First-principles data

Calculations on a Sr2ScNbO6(10-1) slab in P21/c, monoclinic (outermost layer O, subsurface O and O) with r2SCAN meta-GGA yield a surface energy γ of 1.33 J m-2. Calculations on an Y5MgCu4(101) slab in P4/mmm, tetragonal (outermost layer Cu, subsurface Y and Cu) with r2SCAN meta-GGA yield a surface energy γ of 1.40 J m-2. Calculations on a RuOF2(001) slab in Immm, orthorhombic (outermost layer F, subsurface RuO) with r²SCAN+rVV10 yield a surface energy γ of 0.20 J m-2. Calculations on a Ta2NbO7F(120) slab in Cmmm, orthorhombic (outermost layer O, subsurface TaO) with r2SCAN meta-GGA yield a surface energy γ of 0.96 J m-2.